First-principles data

Calculations on CaAu2SnGe (P4/nmm) with r2SCAN yield an ε_2^inter(0.5 eV) of 54, an ε_2^inter(0.75 eV) of 26, an ε_2^inter(1 eV) of 15, an ε_2^inter(1.25 eV) of 17, an ε_2^inter(1.5 eV) of 16 and an ε_2^inter(2 eV) of 9.9.
Calculations on NbCoZn2 (F-43m, #216) with r2SCAN yield an ε_2^inter(0.5 eV) of 38, an ε_2^inter(0.75 eV) of 19, an ε_2^inter(1 eV) of 39, an ε_2^inter(1.25 eV) of 48, an ε_2^inter(1.5 eV) of 43 and an ε_2^inter(2 eV) of 29.
Calculations on Ba5Al5Sb (P-6m2) with r2SCAN yield an ε_2^inter(3 eV) of 14 and an ε_2^inter(5 eV) of 4.0.
With r2SCAN, we obtain for SrAuIn (P-62m, #189) an ε_2^inter(3 eV) of 6.8 and an ε_2^inter(5 eV) of 5.2.
With r2SCAN, we obtain for TmNiC2 (Amm2, #38) an ε_2^inter(3 eV) of 8.0 and an ε_2^inter(5 eV) of 5.6.
With r2SCAN, we obtain for FePd4Ag (Pmmm, #47) an ε_2^inter(3 eV) of 11 and an ε_2^inter(5 eV) of 5.1.
Calculations on Hf3TiC2As2 (P3m1) with r2SCAN yield an ε_2^inter(0.5 eV) of 17, an ε_2^inter(0.75 eV) of 11, an ε_2^inter(1 eV) of 9.6, an ε_2^inter(1.25 eV) of 11, an ε_2^inter(1.5 eV) of 13 and an ε_2^inter(2 eV) of 14.
With r2SCAN, we obtain for TbIr2Ge2 (P4/nmm, #129) an ε_2^inter(3 eV) of 11 and an ε_2^inter(5 eV) of 8.4.
Calculations on SrCu2Sb2 (P4/nmm, #129) with r2SCAN yield an ε_2^inter(0.5 eV) of 30, an ε_2^inter(0.75 eV) of 18, an ε_2^inter(1 eV) of 12, an ε_2^inter(1.25 eV) of 5.6, an ε_2^inter(1.5 eV) of 3.8 and an ε_2^inter(2 eV) of 5.7.
With r2SCAN, we obtain for WC-type ruthenium monoboride an ε_2^inter(0.5 eV) of 0.01, an ε_2^inter(0.75 eV) of 2.3, an ε_2^inter(1 eV) of 9.5, an ε_2^inter(1.25 eV) of 10, an ε_2^inter(1.5 eV) of 12 and an ε_2^inter(2 eV) of 14.
With r2SCAN, we obtain for ZrCoRuSi2 (I-4m2, #119) an ε_2^inter(0.5 eV) of 48, an ε_2^inter(0.75 eV) of 33, an ε_2^inter(1 eV) of 20, an ε_2^inter(1.25 eV) of 23, an ε_2^inter(1.5 eV) of 21 and an ε_2^inter(2 eV) of 16.
With r2SCAN, we obtain for Sc2TiN3 (I4/mmm) an ε_2^inter(0.5 eV) of 0.81, an ε_2^inter(0.75 eV) of 1.0, an ε_2^inter(1 eV) of 0.74, an ε_2^inter(1.25 eV) of 0.61, an ε_2^inter(1.5 eV) of 0.77 and an ε_2^inter(2 eV) of 1.3.
Calculations on SrCu12 (I4/mmm, #139) with r2SCAN yield an ε_2^inter(3 eV) of 9.0 and an ε_2^inter(5 eV) of 4.2.
With r2SCAN, we obtain for Sc4RhCu2In (R-3m, #166) an ε_2^inter(3 eV) of 11 and an ε_2^inter(5 eV) of 11.
Calculations on CoPd2Pt (P4/mmm, #123) with r2SCAN yield an ε_2^inter(0.5 eV) of 80, an ε_2^inter(0.75 eV) of 63, an ε_2^inter(1 eV) of 53, an ε_2^inter(1.25 eV) of 41, an ε_2^inter(1.5 eV) of 30 and an ε_2^inter(2 eV) of 22.
With r2SCAN, we obtain for LaY2Pt4 (Immm, #71) an ε_2^inter(0.5 eV) of 57, an ε_2^inter(0.75 eV) of 40, an ε_2^inter(1 eV) of 29, an ε_2^inter(1.25 eV) of 17, an ε_2^inter(1.5 eV) of 14 and an ε_2^inter(2 eV) of 15.
With r2SCAN, we obtain for MoRh5 (Cmmm, #65) an ε_2^inter(3 eV) of 25 and an ε_2^inter(5 eV) of 5.4.
Calculations on YNi7O12 (Im-3, #204) with r2SCAN+U yield an ε_2^inter(3 eV) of 5.4 and an ε_2^inter(5 eV) of 5.7.
With r2SCAN, we obtain for Sr2Au4Zn3Bi (P-4m2, #115) an ε_2^inter(0.5 eV) of 101, an ε_2^inter(0.75 eV) of 57, an ε_2^inter(1 eV) of 50, an ε_2^inter(1.25 eV) of 33, an ε_2^inter(1.5 eV) of 27 and an ε_2^inter(2 eV) of 17.
With r2SCAN+rVV10, we obtain for InSb2Te (P4/mmm, #123) an ε_2^inter(0.5 eV) of 60, an ε_2^inter(0.75 eV) of 19, an ε_2^inter(1 eV) of 13, an ε_2^inter(1.25 eV) of 16, an ε_2^inter(1.5 eV) of 22 and an ε_2^inter(2 eV) of 21.
With r2SCAN, we obtain for TaNbMo3 (C2/m, #12) an ε_2^inter(3 eV) of 20 and an ε_2^inter(5 eV) of 21.
With r2SCAN, we obtain for ω-zirconium (P6/mmm, #191) an ε_2^inter(0.5 eV) of 61, an ε_2^inter(0.75 eV) of 50, an ε_2^inter(1 eV) of 39, an ε_2^inter(1.25 eV) of 34, an ε_2^inter(1.5 eV) of 29 and an ε_2^inter(2 eV) of 26.
With r2SCAN, we obtain for Y4AuGa3 (Pmm2, #25) an ε_2^inter(0.5 eV) of 60, an ε_2^inter(0.75 eV) of 38, an ε_2^inter(1 eV) of 36, an ε_2^inter(1.25 eV) of 26, an ε_2^inter(1.5 eV) of 18 and an ε_2^inter(2 eV) of 13.
With r2SCAN+rVV10, we obtain for TlInBi (P-6m2, #187) an ε_2^inter(3 eV) of 14 and an ε_2^inter(5 eV) of 3.1.
With r2SCAN, we obtain for U2RuGa8 (P4/mmm, #123) an ε_2^inter(3 eV) of 15 and an ε_2^inter(5 eV) of 11.
With r2SCAN, we obtain for AgGaAl6 (P4/mmm) an ε_2^inter(3 eV) of 5.4 and an ε_2^inter(5 eV) of 1.8.
Calculations on Ta2Ge (Pnma) with r2SCAN yield an ε_2^inter(0.5 eV) of 64, an ε_2^inter(0.75 eV) of 46, an ε_2^inter(1 eV) of 39, an ε_2^inter(1.25 eV) of 33, an ε_2^inter(1.5 eV) of 28 and an ε_2^inter(2 eV) of 24.
With r2SCAN, we obtain for Sr3Au4Ge4 (Immm) an ε_2^inter(0.5 eV) of 40, an ε_2^inter(0.75 eV) of 37, an ε_2^inter(1 eV) of 28, an ε_2^inter(1.25 eV) of 19, an ε_2^inter(1.5 eV) of 11 and an ε_2^inter(2 eV) of 10.
Calculations on Ba2MgAg3 (Fmmm, #69) with r2SCAN yield an ε_2^inter(3 eV) of 3.5 and an ε_2^inter(5 eV) of 3.1.
With r2SCAN, we obtain for Ca2CuAu3Al4 (P-4m2, #115) an ε_2^inter(3 eV) of 5.9 and an ε_2^inter(5 eV) of 6.0.
With r2SCAN, we obtain for LiYbSb (Pnma, #62) an ε_2^inter(0.5 eV) of 11, an ε_2^inter(0.75 eV) of 9.7, an ε_2^inter(1 eV) of 6.3, an ε_2^inter(1.25 eV) of 5.9, an ε_2^inter(1.5 eV) of 4.1 and an ε_2^inter(2 eV) of 3.7.
With r2SCAN, we obtain for NiPdTe3 (Pm, #6) an ε_2^inter(0.5 eV) of 71, an ε_2^inter(0.75 eV) of 71, an ε_2^inter(1 eV) of 43, an ε_2^inter(1.25 eV) of 40, an ε_2^inter(1.5 eV) of 34 and an ε_2^inter(2 eV) of 19.